{"formula": "an extra Co atom in amorphous La2Hf2O7", "case": "charge 0, mean over cells' lowest sites", "xc": "r²SCAN", "remark": "a learned potential made the glass", "electrons lost by Co according to Bader charge analysis [e]": 0.22, "total magnetic moment [Bohr magnetons]": 1}
{"formula": "the reaction CH3CH(CH3)OH* → CH3C(CH3)OH* + H* on Mo(110) precovered with 5.3 I per nm²", "case": "1.12 nm² cell", "xc": "r2SCAN+rVV10//rev-vdW-DF2", "remark": "the same calculation in rev-vdW-DF2 missed its lab check on clean surfaces' barriers; the layer rearranges into a higher form than its reference, and a lower one may exist", "transition-state energy relative to the adsorbed reactant [eV]": 1.73, "transition-state energy referenced to the vapor-phase reactant [eV]": 0.83, "difference in gas-referenced transition-state energy between the covered and clean surfaces (covered − clean) [eV]": 1.11}
{"formula": "AlP (F-43m) with 6.25% of the P atoms replaced by S (1.5×10²¹ cm⁻³)", "case": "periodic array of neutral dopants, at the undoped r2SCAN lattice, no spin-orbit coupling", "xc": "TASK on r2SCAN geometries", "remark": "not checked against measurements", "E_F − E_CBM [eV]": 0.549}
{"formula": "one Ca atom on a free-standing octahedral (1T) HfS₂ monolayer missing one S atom from the upper face and a nearest S atom from the lower face", "xc": "rev-vdW-DF2 on r2SCAN+rVV10 geometries", "remark": "the same calculation in r2SCAN+rVV10 missed its lab check", "E_ads at the most favorable site, referenced to the isolated atom, positive for binding [eV]": 2.94, "relative energy of the permeation transition state (reference: isolated atom) [eV]": -1.14, "energy at the most stable site relative to an adatom on the pristine sheet [eV]": 0.52, "ΔE_TS for passing through the sheet (ref. adatom on pristine sheet) [eV]": 2.32}